Simulation summary

ωB97M-V/SMD//B3LYP-D4 with no outer waters run on RuI(H2O)5⁺ (aq), octahedral, singlet finished: highest occupied molecular orbital (HOMO) energy = -8.013 eV, E_LUMO (possibly a diffuse state) = 0.391 eV, Gibbs energy of solvation in a continuum solvent = -350.0 kJ/mol, magnitude of the dipole moment with the center of mass as origin = 14.49 D
ωB97M-V/SMD//B3LYP-D4 with no outer waters run on aqueous [Ni(NH3)6]³⁺, octahedral, doublet finished: highest occupied molecular orbital (HOMO) energy = -10.070 eV, E_LUMO (possibly a diffuse state) = -1.993 eV, Gibbs energy of solvation in a continuum solvent = -1832.7 kJ/mol, magnitude of the dipole moment with the center of mass as origin = 0.11 D
ωB97M-V/SMD//B3LYP-D4 with no outer waters run on aqueous [AsO(PO4)(OH)]³⁻, trigonal pyramidal, singlet, ligand bound by 1 phosphoryl O; ligand, in any protonation state: phosphate finished: highest occupied molecular orbital (HOMO) energy = -8.427 eV, E_LUMO (possibly a diffuse state) = 1.344 eV, Gibbs energy of solvation in a continuum solvent = -1834.4 kJ/mol, magnitude of the dipole moment with the center of mass as origin = 10.56 D
ωB97M-V/SMD//B3LYP-D4 with no outer waters run on [Sc(HSO4)(H2O)6]²⁺ in aqueous solution, capped octahedral, singlet, ligand bound by 1 sulfuryl O, protonated at sulfuryl O; ligand, in any protonation state: sulfate finished: highest occupied molecular orbital (HOMO) energy = -11.236 eV, E_LUMO (possibly a diffuse state) = 0.276 eV, Gibbs energy of solvation in a continuum solvent = -1138.5 kJ/mol, magnitude of the dipole moment with the center of mass as origin = 30.38 D
ωB97M-V/SMD//B3LYP-D4 with no outer waters run on Sn(HSO4)(H2O)4⁺ (aq), roughly square pyramidal, singlet, ligand bound by 1 sulfuryl O, protonated at sulfuryl O; ligand, in any protonation state: sulfate finished: highest occupied molecular orbital (HOMO) energy = -10.305 eV, E_LUMO (possibly a diffuse state) = 0.475 eV, Gibbs energy of solvation in a continuum solvent = -503.8 kJ/mol, magnitude of the dipole moment with the center of mass as origin = 26.67 D
ωB97M-V/SMD//B3LYP-D4 with no outer waters run on Cd(C2O4)(OH)(H2O)2⁻ (aq), distorted trigonal bipyramidal, singlet, ligand bound by 2 carboxyl O; ligand, in any protonation state: oxalate finished: highest occupied molecular orbital (HOMO) energy = -9.545 eV, E_LUMO (possibly a diffuse state) = 0.559 eV, Gibbs energy of solvation in a continuum solvent = -410.0 kJ/mol, magnitude of the dipole moment with the center of mass as origin = 20.33 D
ωB97M-V/SMD//B3LYP-D4 with no outer waters run on [Zn(C3H4N2)3(H2O)3]²⁺ in aqueous solution, octahedral, singlet, ligand bound by 3 ring N, protonated at ring N ×3; ligand, in any protonation state: imidazole finished: highest occupied molecular orbital (HOMO) energy = -9.238 eV, E_LUMO (possibly a diffuse state) = 0.420 eV, Gibbs energy of solvation in a continuum solvent = -682.7 kJ/mol, magnitude of the dipole moment with the center of mass as origin = 7.76 D
ωB97M-V/SMD//B3LYP-D4 with no outer waters run on [Ce(C5H7O2)(H2O)6]³⁺ complex in water, square antiprismatic, singlet, ligand bound by 2 carbonyl O; ligand, in any protonation state: acetylacetonate finished: highest occupied molecular orbital (HOMO) energy = -9.630 eV, E_LUMO (possibly a diffuse state) = -2.781 eV, Gibbs energy of solvation in a continuum solvent = -1726.1 kJ/mol, magnitude of the dipole moment with the center of mass as origin = 8.91 D
ωB97M-V/SMD//B3LYP-D4 with no outer waters run on [Ce(C4H4O6)(OH)(H2O)5] (solvent: water), distorted pentagonal bipyramidal, doublet, ligand bound by 1 carboxyl O, protonated at alcohol O ×2; ligand, in any protonation state: L-tartrate finished: highest occupied molecular orbital (HOMO) energy = -8.441 eV, E_LUMO (possibly a diffuse state) = 0.424 eV, Gibbs energy of solvation in a continuum solvent = -325.3 kJ/mol, dipole magnitude = 22.56 D
ωB97M-V/SMD//B3LYP-D4 with no outer waters run on aqueous [Zr(C4H2O4)(OH)2(H2O)2], distorted octahedral, singlet, ligand bound by 2 carboxyl O; ligand, in any protonation state: maleate finished: highest occupied molecular orbital (HOMO) energy = -10.109 eV, E_LUMO (possibly a diffuse state) = 0.301 eV, Gibbs energy of solvation in a continuum solvent = -187.7 kJ/mol, dipole magnitude = 14.56 D
ωB97M-V/SMD//B3LYP-D4 with no outer waters run on aqueous [Zr(C7H5O2)(OH)3(H2O)2], distorted octahedral, singlet, ligand bound by 1 carboxyl O; ligand, in any protonation state: benzoate finished: highest occupied molecular orbital (HOMO) energy = -9.540 eV, E_LUMO (possibly a diffuse state) = 0.519 eV, Gibbs energy of solvation in a continuum solvent = -145.7 kJ/mol, dipole magnitude = 9.57 D
ωB97M-V/SMD//B3LYP-D4 with no outer waters run on [Sc(C4H5O6)(H2O)6]²⁺ in aqueous solution, dodecahedral, singlet, ligand bound by 1 alcohol OH and 1 carboxyl O, protonated at alcohol O, carboxyl O and coordinated alcohol O; ligand, in any protonation state: L-tartrate finished: highest occupied molecular orbital (HOMO) energy = -10.492 eV, E_LUMO (possibly a diffuse state) = 0.339 eV, Gibbs energy of solvation in a continuum solvent = -976.3 kJ/mol, magnitude of the dipole moment with the center of mass as origin = 23.91 D
ωB97M-V/SMD//B3LYP-D4 with no outer waters run on TeO(C3H3O4)2(OH)3⁻ (aq), octahedral, singlet, ligand bound by 2 carboxyl O, protonated at carboxyl O ×2; ligand, in any protonation state: malonate finished: highest occupied molecular orbital (HOMO) energy = -10.571 eV, E_LUMO (possibly a diffuse state) = -0.701 eV, Gibbs energy of solvation in a continuum solvent = -305.0 kJ/mol, magnitude of the dipole moment with the center of mass as origin = 14.71 D
ωB97M-V/SMD//B3LYP-D4 with no outer waters run on Ca(C3H2O4)(OH)(H2O)5⁻ (aq), capped trigonal prismatic, singlet, ligand bound by 1 carboxyl O; ligand, in any protonation state: malonate finished: highest occupied molecular orbital (HOMO) energy = -9.590 eV, E_LUMO (possibly a diffuse state) = 0.618 eV, Gibbs energy of solvation in a continuum solvent = -337.0 kJ/mol, magnitude of the dipole moment with the center of mass as origin = 14.57 D
ωB97M-V/SMD//B3LYP-D4 with no outer waters run on [Y(C3H3O4)(H2O)7]²⁺ in aqueous solution, square antiprismatic, singlet, ligand bound by 1 carboxyl O, protonated at carboxyl O; ligand, in any protonation state: malonate finished: highest occupied molecular orbital (HOMO) energy = -10.588 eV, E_LUMO (possibly a diffuse state) = 0.372 eV, Gibbs energy of solvation in a continuum solvent = -894.0 kJ/mol, magnitude of the dipole moment with the center of mass as origin = 16.56 D
ωB97M-V/SMD//B3LYP-D4 with no outer waters run on [Hg(CH2N5)2(H2O)2] (solvent: water), distorted seesaw, singlet, ligand bound by 2 ring N; ligand, in any protonation state: 5-aminotetrazolate finished: highest occupied molecular orbital (HOMO) energy = -9.081 eV, E_LUMO (possibly a diffuse state) = 0.645 eV, Gibbs energy of solvation in a continuum solvent = -166.4 kJ/mol, dipole magnitude = 3.93 D
ωB97M-V/SMD//B3LYP-D4 with no outer waters run on aqueous [Zn(NH2OH)3(H2O)3]²⁺, octahedral, singlet, ligand bound by 1 O on N and 2 amine N, protonated at O on N ×2 and amine N; ligand, in any protonation state: hydroxylamine finished: highest occupied molecular orbital (HOMO) energy = -10.291 eV, E_LUMO (possibly a diffuse state) = 0.486 eV, Gibbs energy of solvation in a continuum solvent = -871.0 kJ/mol, magnitude of the dipole moment with the center of mass as origin = 10.69 D
ωB97M-V/SMD//B3LYP-D4 with no outer waters run on Fe(C5H7O2)2(H2O)2⁺ (aq), octahedral, sextet, ligand bound by 4 carbonyl O; ligand, in any protonation state: acetylacetonate finished: highest occupied molecular orbital (HOMO) energy = -9.207 eV, E_LUMO (possibly a diffuse state) = -1.448 eV, Gibbs energy of solvation in a continuum solvent = -231.7 kJ/mol, magnitude of the dipole moment with the center of mass as origin = 6.35 D
ωB97M-V/SMD//B3LYP-D4 with no outer waters run on [Ce(C2H7O7P2)(H2O)7]³⁺ complex in water, tricapped trigonal prismatic, singlet, ligand bound by 2 phosphoryl O, protonated at alcohol O and phosphoryl O ×3; ligand, in any protonation state: 1-hydroxyethane-1,1-diphosphonate finished: highest occupied molecular orbital (HOMO) energy = -10.740 eV, E_LUMO (possibly a diffuse state) = -3.115 eV, Gibbs energy of solvation in a continuum solvent = -1765.3 kJ/mol, magnitude of the dipole moment with the center of mass as origin = 26.04 D
ωB97M-V/SMD//B3LYP-D4 with no outer waters run on Y(H3SiO4)(OH)(H2O)6⁺ (aq), square antiprismatic, singlet, ligand bound by 1 O, protonated at O ×3; ligand, in any protonation state: silicate finished: highest occupied molecular orbital (HOMO) energy = -10.338 eV, E_LUMO (possibly a diffuse state) = 0.393 eV, Gibbs energy of solvation in a continuum solvent = -427.7 kJ/mol, magnitude of the dipole moment with the center of mass as origin = 18.42 D